| Compound | Symmetry | Theory | Reflectance (450 nm) [%] | Reflectance (550 nm) [%] | Reflectance (633 nm) [%] | Reflectance (650 nm) [%] |
|---|---|---|---|---|---|---|
| Y8Sn3BiTe4 | R-3m | r2SCAN+rVV10 | 35 | 38 | 39 | 39 |
| Ti$_5$N$_3$H$_2$ | R$\bar{3}$m | DFT (r2SCAN) | 58 | 60 | 62 | 61 |
| Hf$_2$Mg$_3$Sc$_2$ | Cmmm | DFT (r2SCAN) | 59 | 63 | 65 | 66 |
| Ti2RhCu | P4/mmm | DFT (r2SCAN) | 43 | 44 | 53 | 55 |